Compound	Space group	Theory	Result
Sn4SSe2Te	Pm	rev-vdW-DF2	theoretical density 5.851 g/cm³; mean nearest-neighbour (NN) spacing 2.765 Å; cell parameter a 4.581 Å; b lattice parameter 4.214 Å; unit-cell parameter c 11.65 Å; angle β between the conventional lattice vectors a and c 90.01 deg
Ru3Ir	P-6m2	PBEsol	theoretical density 15.25 g/cm³; mean nearest-neighbour (NN) spacing 2.629 Å; cell parameter a 2.698 Å; unit-cell parameter c 8.558 Å; average Ir-site bond length (12 nearest neighbors) 2.690 Å